When ordered Hg0.5Zn0.5Se0.5S0.5 (R3m, No. 160) is calculated with r²SCAN+rVV10, the m*_DOS (electrons) is 0.075 mₑ, the effective density of states for electrons at T = 300 K is 5.1e+17 cm⁻³, the energy difference between the first and second conduction bands is 1.97 eV, the effective mass of holes is 0.61 mₑ, the hole density-of-states effective mass is 1.4 mₑ and the effective density of states for holes at T = 300 K is 4.1e+19 cm⁻³.
We ran r²SCAN+rVV10 on SrYAuTe3 (P21/m, No. 11) and found that its m*_DOS (electrons) is 0.46 mₑ, its effective density of states for electrons at T = 300 K is 7.8e+18 cm⁻³, its energy difference between the first and second conduction bands is 0.26 eV, its effective mass of holes is 0.39 mₑ, its hole density-of-states effective mass is 0.63 mₑ and its effective density of states for holes at T = 300 K is 1.3e+19 cm⁻³.
When KTl3Cr2O8 (P-3m1, No. 164) is calculated with DFT-r2SCAN, the m*_DOS (electrons) is 2.7 mₑ, the effective density of states for electrons at T = 300 K is 1.1e+20 cm⁻³, the energy difference between the first and second conduction bands is 0.00 eV, the effective mass of holes is 1.6 mₑ, the hole density-of-states effective mass is 1.6 mₑ and the effective density of states for holes at T = 300 K is 5.2e+19 cm⁻³.
When Fr2RbLuF6 (Fm-3m, No. 225) is calculated with DFT-r2SCAN, the m*_DOS (electrons) is 0.42 mₑ, the effective density of states for electrons at T = 300 K is 6.7e+18 cm⁻³, the energy difference between the first and second conduction bands is 1.74 eV, the effective mass of holes is 31 mₑ and the splitting of the top two valence bands is 0.00 eV.
When Hf(P2S6)2 (I41/a, No. 88) is calculated with DFT-r2SCAN, the m*_DOS (electrons) is 3.9 mₑ, the effective density of states for electrons at T = 300 K is 1.9e+20 cm⁻³, the energy difference between the first and second conduction bands is 0.00 eV, the effective mass of holes is 1.9 mₑ, the hole density-of-states effective mass is 6.4 mₑ and the effective density of states for holes at T = 300 K is 4e+20 cm⁻³.
When Ge7Si9 (P1) is calculated with DFT-r2SCAN, the m*_DOS (electrons) is 0.58 mₑ, the effective density of states for electrons at T = 300 K is 1.1e+19 cm⁻³, the energy difference between the first and second conduction bands is 0.03 eV, the effective mass of holes is 0.30 mₑ, the hole density-of-states effective mass is 0.78 mₑ and the effective density of states for holes at T = 300 K is 1.7e+19 cm⁻³.
We ran r²SCAN+U on BiFeO4 (Cmmm) and found that its m*_DOS (electrons) is 0.31 mₑ, its effective density of states for electrons at T = 300 K is 4.4e+18 cm⁻³, its energy offset of the next same-spin conduction band is 1.99 eV, its effective mass of holes is 1.6 mₑ, its hole density-of-states effective mass is 2.6 mₑ and its effective density of states for holes at T = 300 K is 1e+20 cm⁻³.
We ran r²SCAN+rVV10 on BaAgSb (P63/mmc) and found that its m*_DOS (electrons) is 0.98 mₑ, its effective density of states for electrons at T = 300 K is 2.4e+19 cm⁻³, its energy difference between the first and second conduction bands is 0.15 eV, its effective mass of holes is 0.16 mₑ, its hole density-of-states effective mass is 0.31 mₑ and its effective density of states for holes at T = 300 K is 4.2e+18 cm⁻³.
We ran r²SCAN+rVV10 on CsGeAsCl6 (P312, No. 149) and found that its m*_DOS (electrons) is 1.2 mₑ, its effective density of states for electrons at T = 300 K is 3.1e+19 cm⁻³, its energy difference between the first and second conduction bands is 0.29 eV, its effective mass of holes is 26 mₑ, its hole density-of-states effective mass is 24 mₑ and its effective density of states for holes at T = 300 K is 2.9e+21 cm⁻³.
We ran r²SCAN+rVV10 on C12H11Cl2HgNO3 (P-1, No. 2) and found that its m*_DOS (electrons) is 7.6 mₑ, its effective density of states for electrons at T = 300 K is 5.2e+20 cm⁻³, its energy difference between the first and second conduction bands is 0.40 eV, its effective mass of holes is 17 mₑ, its hole density-of-states effective mass is 8.7 mₑ and its effective density of states for holes at T = 300 K is 6.4e+20 cm⁻³.
We ran r²SCAN+rVV10 on K3BiPu2Se6 (C2/m, No. 12) and found that its m*_DOS (electrons) is 17 mₑ, its effective density of states for electrons at T = 300 K is 1.8e+21 cm⁻³, its energy offset of the next same-spin conduction band is 0.00 eV, its hole density-of-states effective mass is 20 mₑ, its effective density of states for holes at T = 300 K is 2.2e+21 cm⁻³ and its VB1–VB2 splitting in the spin channel of the VBM is 0.00 eV.
We ran r²SCAN+U+rVV10 on CsTlCo2Cl8 (P-1, No. 2) and found that its m*_DOS (electrons) is 17 mₑ, its effective density of states for electrons at T = 300 K is 1.7e+21 cm⁻³, its energy offset of the next same-spin conduction band is 0.00 eV, its effective mass of holes is 8.7 mₑ, its hole density-of-states effective mass is 8.4 mₑ and its effective density of states for holes at T = 300 K is 6.1e+20 cm⁻³.
When Nb3PoBr7 (P3m1, No. 156) is calculated with r²SCAN+rVV10, the m*_DOS (electrons) is 6.4 mₑ, the effective density of states for electrons at T = 300 K is 4.1e+20 cm⁻³, the energy difference between the first and second conduction bands is 0.63 eV, the effective mass of holes is 9.0 mₑ, the hole density-of-states effective mass is 11 mₑ and the effective density of states for holes at T = 300 K is 9.8e+20 cm⁻³.
We ran r²SCAN+U on FeV2O6 (C2/c, No. 15) and found that its m*_DOS (electrons) is 13 mₑ, its effective density of states for electrons at T = 300 K is 1.1e+21 cm⁻³, its energy offset of the next same-spin conduction band is 0.00 eV, its effective mass of holes is 27 mₑ, its hole density-of-states effective mass is 14 mₑ and its effective density of states for holes at T = 300 K is 1.3e+21 cm⁻³.
We ran DFT-r2SCAN on Cu2HfTe2Se (C2/m, No. 12) and found that its m*_DOS (electrons) is 0.74 mₑ, its effective density of states for electrons at T = 300 K is 1.6e+19 cm⁻³, its energy difference between the first and second conduction bands is 0.43 eV, its effective mass of holes is 0.26 mₑ, its hole density-of-states effective mass is 0.48 mₑ and its effective density of states for holes at T = 300 K is 8.5e+18 cm⁻³.
We ran r²SCAN+rVV10 on C12H14N2O10U (P-1, No. 2) and found that its m*_DOS (electrons) is 26 mₑ, its effective density of states for electrons at T = 300 K is 3.3e+21 cm⁻³, its energy difference between the first and second conduction bands is 0.00 eV, its effective mass of holes is 14 mₑ, its hole density-of-states effective mass is 9.2 mₑ and its effective density of states for holes at T = 300 K is 7e+20 cm⁻³.
When ordered Ga0.75Al0.25Sb (P-43m, No. 215) is calculated with r²SCAN+rVV10, the m*_DOS (electrons) is 0.35 mₑ, the effective density of states for electrons at T = 300 K is 5.2e+18 cm⁻³, the energy difference between the first and second conduction bands is 0.00 eV, the effective mass of holes is 0.30 mₑ, the hole density-of-states effective mass is 1.0 mₑ and the effective density of states for holes at T = 300 K is 2.7e+19 cm⁻³.
When Sn2Se3S (R-3m) is calculated with r²SCAN+rVV10, the m*_DOS (electrons) is 0.36 mₑ, the effective density of states for electrons at T = 300 K is 5.5e+18 cm⁻³, the energy difference between the first and second conduction bands is 0.18 eV, the effective mass of holes is 0.90 mₑ, the hole density-of-states effective mass is 5.0 mₑ and the effective density of states for holes at T = 300 K is 2.8e+20 cm⁻³.
When PtSnSe (P213, No. 198) is calculated with DFT-r2SCAN, the m*_DOS (electrons) is 3.4 mₑ, the effective density of states for electrons at T = 300 K is 1.5e+20 cm⁻³, the energy difference between the first and second conduction bands is 0.00 eV, the effective mass of holes is 0.32 mₑ, the hole density-of-states effective mass is 1.9 mₑ and the effective density of states for holes at T = 300 K is 6.5e+19 cm⁻³.
When C13H16N4O7 (P-1, No. 2) is calculated with r²SCAN+rVV10, the m*_DOS (electrons) is 11 mₑ, the effective density of states for electrons at T = 300 K is 8.5e+20 cm⁻³, the energy difference between the first and second conduction bands is 0.01 eV, the effective mass of holes is 14 mₑ, the hole density-of-states effective mass is 11 mₑ and the effective density of states for holes at T = 300 K is 9.2e+20 cm⁻³.
When C10H6Br2Cl2CuF2N2 (P21/c, No. 14) is calculated with r²SCAN+rVV10, the m*_DOS (electrons) is 17 mₑ, the effective density of states for electrons at T = 300 K is 1.8e+21 cm⁻³, the energy offset of the next same-spin conduction band is 0.00 eV, the separation between the spin-up and spin-down conduction band minima is 1.12 eV, the hole density-of-states effective mass is 9.2 mₑ and the effective density of states for holes at T = 300 K is 7e+20 cm⁻³.
We ran r²SCAN+rVV10 on RaPb3Se4 (Cmmm, No. 65) and found that its m*_DOS (electrons) is 0.32 mₑ, its effective density of states for electrons at T = 300 K is 4.5e+18 cm⁻³, its energy difference between the first and second conduction bands is 0.26 eV, its effective mass of holes is 0.49 mₑ, its hole density-of-states effective mass is 0.99 mₑ and its effective density of states for holes at T = 300 K is 2.5e+19 cm⁻³.
We ran r²SCAN+rVV10 on TlPaSe3 (R-3, No. 148) and found that its m*_DOS (electrons) is 15 mₑ, its effective density of states for electrons at T = 300 K is 1.4e+21 cm⁻³, its energy difference between the first and second conduction bands is 0.01 eV, its effective mass of holes is 0.70 mₑ, its hole density-of-states effective mass is 0.74 mₑ and its effective density of states for holes at T = 300 K is 1.6e+19 cm⁻³.
When YCm3(PO4)4 (Cm) is calculated with DFT-r2SCAN, the m*_DOS (electrons) is 34 mₑ, the effective density of states for electrons at T = 300 K is 4.9e+21 cm⁻³, the energy offset of the next same-spin conduction band is 0.00 eV, the separation between the spin-up and spin-down conduction band minima is 0.09 eV, the effective mass of holes is 14 mₑ and the hole density-of-states effective mass is 9.5 mₑ.